Calculated properties

Crystal	Space group	Case	Method	Remark	Reciprocal of the direction-averaged inverse hole effective mass [m_0]
Cd$_2$Zn$_3$Se$_2$Te$_3$	#8	-	r²SCAN	-	0.249
WTe$_2$	#187	ultrathin sheet, 3 layers	vdW-DF-cx	doubtful	0.435